Computed values

Q: What does r²SCAN+D3(BJ) give for a two-dimensional (2D) nanosheet of VTe2 (vanadium ditelluride) (R3m) (thickness 1 layer)?
A: The formation energy is -0.30 eV/atom.

Task: estimate the DFT (r2SCAN) result for a two-dimensional (2D) nanosheet of MoS3SeTa (Pmc2_1) (thickness 1 layer).
Answer: density of states within about 0.2 eV of the Fermi level 0.369 states/eV per atom

Task: estimate the MACE-MPA-0 (machine-learned potential) result for the (110) facet of TiIrZnGa intermetallic (F-43m) (12.9 Å thick film).
Answer: surface energy 1.23 J/m2

Task: estimate the PET-OMat-S (machine-learned potential) result for Cd3Se2Te4Zn3 (Cm).
Answer: elastic Debye temperature 191.3 K